Calculated properties

DFT-LDA gives ordered GaAs0.25P0.25Sb0.5 in Pm a calculated gap between filled and empty levels of 0.098 eV.